First-principles data

When AlBAs<sub>2</sub> in No. 160 is calculated with PET-MAD-S 1.6 (machine-learned potential), the V/N is 18.2 Å³ per atom.